Calculated properties

crystal; space group; system; theory; result; lab value
Na2Ba2UO2S4; P-1; +4.5% (001) biaxial strain, out-of-plane dimension fixed; PBEsol; calculated E_g^dir 1.351 eV; -
wurtzite zinc selenide; -; -; HISS; "calculated E_g^dir 2.913 eV; direction-averaged hole mass m_h (harmonic mean) 0.366 m_0"; "band gap = 2.8 eV (wurtzite); ZnSe (zincblende, F-43m): hole mass = 0.6 m_e"
CuAlF4; P-43m; -; PBEsol; calculated E_g^dir 0.527 eV; -
KBe2F5; C2; +1% uniaxial strain along [001]; mTASK; calculated E_g^dir 12.73 eV; -
Sn3As4; P-43m; at 2 gigapascals; PBEsol; calculated E_g^dir 0.634 eV; -
SnPb2Si13; P-42m; (001) in-plane biaxial strain of +2.4%; HSE06; calculated E_g^dir 0.447 eV; -
CsY2Br7; Cmmm; -; TPSSh; calculated E_g^dir 3.833 eV; -
C12H12N2Te2; P-1; at 2 GPa; HSE06+D3; calculated E_g^dir 2.067 eV; -